- amorphous SiO2 with 4.1 Si-CH3 per nm², F atom (in C4F5; bonded to C; F-C 1.30 Å) of reacted hexafluorobutadiene (split into C5H3F5 (with CH3 from the slab, with no bond to the surface) and F (on Si)), coverage 0.69 per nm²: PBEsol ΔSCF on r2SCAN+rVV10 geometries (remark: not checked against measurements; one small patch, and a learned potential made the glass; other products may be lower) shift in fluorine 1s binding energy from that of fluorine bonded to carbon at a distance of 1.35 Å in C₄F₆ vapour -0.15 eV